{"formula": "Sr₄Hg₃Ga", "sg": "Pmm2, no. 25", "xc": "PBEsol", "cell volume per atom [Å³/atom]": 32}
{"formula": "YTaIr₂Sb₂", "sg": "Pmn2₁, no. 31", "xc": "r²SCAN", "cell volume per atom [Å³/atom]": 22}
{"formula": "CaCdO2", "sg": "P4/mmm", "case": "1 + 1 superlattice", "xc": "PBEsol", "cell volume per atom [Å³/atom]": 13}
{"formula": "RuSi₂", "sg": "P4/mmm, no. 123", "xc": "rMS-RPBEl", "cell volume per atom [Å³/atom]": 14}